compound  space group  system  method  remark  substitutional energy [eV]
hexagonal chromium disilicide  -  Sn at the Cr position (Sn_Cr), on 1 of 9 sublattice sites  PET-OMat-S (machine-learned potential)  -  6.8
Mg3Y3CuSi2  P-62m  Hf substituting for Y, 1 in 9  r2SCAN+SOC  doubtful: it includes the strain energy of another functional's geometry  1.1
Sn2Ge7Si7  Pm, No. 6  Sb at the Sn position (Sb_Sn) (next to 3 Ge and 1 Si), on 1 of 4 sublattice sites  r2SCAN  -  0.5
wurtzite zinc sulfide  P6_3mc, No. 186  Hf at the Zn position (Hf_Zn), on 1 of 18 sublattice sites  HSE06  doubtful: it includes the strain energy of another functional's geometry  1.8
MnFeGa12  Amm2, No. 38  Al at the Ga position (Al_Ga) (next to 1 Fe and 10 Ga), on 1 of 24 sublattice sites  LDA  doubtful: it includes the strain energy of another functional's geometry  -0.3
1T-titanium ditelluride  -  Sb at the Ti position (Sb_Ti), on 1 of 9 sublattice sites  HSE06+D3(BJ)  -  3.0
FeGa  R-3m, No. 166  Au at the Fe position (Au_Fe) (site 1 of 3), on 1 of 13 sublattice sites  PBEsol  -  1.8
HfSn3S8  Pm  Nb substituting for Sn (site 2 of 3), 1 in 6  HSE06+D3(BJ)  doubtful: it includes the strain energy of another functional's geometry  -1.6
Ca3Cu2  P4/mbm, No. 127  Sc at the Ca position (Sc_Ca) (6-fold site), on 1 of 18 sublattice sites  HSE06  -  0.3
InGa2Al4N7  R3m, No. 160  Se at the N position (Se_N) (site 5 of 7), on 1 of 21 sublattice sites  LDA  doubtful: it includes the strain energy of another functional's geometry  4.4
UOs2Si2  Fmmm  Bi substituting for Si, 1 in 16  rVV10  doubtful: it includes the strain energy of another functional's geometry  3.8
Ti2Ru3Ir3Al4  Imm2, No. 44  Rh at the Ir position (Rh_Ir) (next to 6 Al, 4 Ir, 2 Ru and 2 Ti), on 1 of 6 sublattice sites  HSE06  -  -0.2